formula  space group  system  functional  remark  result  expt.
Ga₄GeSb₂Te  No. 121  -  HISS+SOC  -  calculated energy gap 0.91 eV  -
AgF₄La  No. 123  -  HSE06  -  E_onset (α = 10 μm⁻¹) 7.681 eV; reflectivity at 589 nm 4.283 %; index of refraction at 589 nm 1.522; extinction coefficient at 589 nm 0.000; index of refraction at 193 nm 1.667; extinction coefficient at 193 nm 0.015  -
α-AgGaO2  R-3m  +4.5% shear strain between [1-100] and [11-20]  PET-OMat-S (machine-learned potential)  -  energy difference ΔE with respect to the unstrained lattice 5.449 meV atom⁻¹; stress in shear 3.096 GPa  -
beta-Ga₂O₃  No. 12  -0.8% uniaxial strain along [100]  r2SCAN  -  unit-cell edge length a 12.19 Å; unit cell dimension b 3.055 Å; cell length c 5.841 Å; calculated density 5.896 g/cm^3; mean nearest-neighbour (NN) spacing 1.866 Å; minimum distance from Ga to its nearest neighbors 1.839 Å  Ga2O3 (C2/m): a = 4.982, c = 13.433 Å (298 K, on the paper's own axes); unstrained Ga2O3 (beta, C2/m): density = 5.88 g/cm³
As₂In₃N  No. 156  -2% biaxial strain in the (10-10) plane  SCAN  -  DOS within ~0.2 eV of E_F 0.092 states/eV per atom  -
InPO4  I41/amd  -  vdW-DF  -  m_e* 0.36 m_e  -
Br₆CsMgSb  No. 149  -  r2SCAN  -  total (electronic + ionic) dielectric constant 9.2  -
Cu₂In₂MgS₅  No. 8  +4.5% biaxial strain in the (010) plane  HSE03  -  mean atomic volume 23.2 Å^3/atom  -
Al₂IrPt  No. 123  -  MACE-MPA-0 (machine-learned potential)  -  mean atomic volume 14.2 Å^3/atom  -
ordered Sn₀.₂₅Si₀.₇₅  No. 160  -  SevenNet-l3i5 (machine-learned potential)  -  mean atomic volume 24.0 Å^3/atom  -
BiNa₂SeTe₃Y  No. 6  +1% biaxial strain in the (010) plane  r2SCAN  -  calculated energy gap 1.94 eV  -
AlAsB₃Sb₃  No. 25  -  r2SCAN  -  E_f 0.20 eV per atom  -
Cl₆In₂KY  No. 146  -  LDA  doubtful: it relaxed to a cell whose proportions differ from the given one's by over 8%  E_f -1.77 eV per atom  -
KCN  Pmmn  -  PBEsol  -  calculated minimum direct band gap 5.298 eV  -
Cl₂MnO₂Sr₂  No. 139  +0.8% uniaxial strain along [001]  r²SCAN+rVV10  -  calculated energy gap 0.00 eV  -
Ba₆Se₈Zr  No. 225  -  PBEsol  -  average high-frequency dielectric constant 5.587; mean long-wavelength refractive index 2.364; n_e − n_o 0.000  -